## CuFeTa2 in P4/mmm, No. 123, in the unit cell of Hf2FeCu
HSE06 results
density of states within about 0.2 eV of the Fermi level: 0.732 states/eV per atom
spin polarisation near the Fermi level: -1.03 %
largest spin moment on one atom: 2.889 μB

## Ba2Ga3Al4Ge in P-4m2
PBEsol results
density of states within about 0.2 eV of the Fermi level: 0.223 states/eV per atom
shear modulus (Hill average): 40.86 GPa
Young's modulus (Hill average): 99.02 GPa
elastic constant C11: 96.66 GPa
elastic constant C12: 31.86 GPa
elastic constant C13: 39.82 GPa

## Cl6In2RbTi in R3, No. 146, (0001)-plane biaxial strain: +0.75%
AM05 results
density of states within about 0.2 eV of the Fermi level: 0.691 states/eV per atom
spin polarisation near the Fermi level: 100 %
largest spin moment on one atom: 0.956 μB

## PtSi2Ti in Pmmm, No. 47
LDA results
density of states within about 0.2 eV of the Fermi level: 0.556 states/eV per atom
mean Fermi velocity: 4.551 10⁵ m/s

## Ga5RhU in P4/mmm, No. 123
r2SCAN+SOC results
density of states within about 0.2 eV of the Fermi level: 0.648 states/eV per atom

## AuIn4P2 in C2/m, on the lattice of AuSn4P2
WC results
density of states within about 0.2 eV of the Fermi level: 0.410 states/eV per atom

## MgO6W2 in P-31m, No. 162
PBEsol results
density of states within about 0.2 eV of the Fermi level: 0.689 states/eV per atom

## Al4GaZn3 in R-3m, No. 166, [1-100]–[11-20] shear strain: +1.2%
r2SCAN+D3(BJ)+SOC results
density of states within about 0.2 eV of the Fermi level: 0.329 states/eV per atom
energy relative to the unstrained cell: 0.158 meV/atom
shear stress: 0.269 GPa